DFT results

When an O atom (neighbours Ga at 1.89 Å (which has 4 O), In at 2.10 Å (5 O), In at 2.11 Å (4 O); 3.02 Å from the defect) at an O vacancy (charge +1; the missing O was bonded to 1 In and 2 Ga; nearest metals In at 1.8 Å, Ga at 1.8 Å, Ga at 2.8 Å, Ga at 3.2 Å and Zn at 3.6 Å) in low-density a-InGaZnO₄ model with ρ = 4.75 g·cm⁻³ is calculated with r²SCAN (remark: a learned potential made the glass; this form is never the stable one in HSE06), the net s spin on the atom (in its PAW sphere) is 0.009 electrons and the net p spin on the atom (in its PAW sphere) is 0.053 electrons.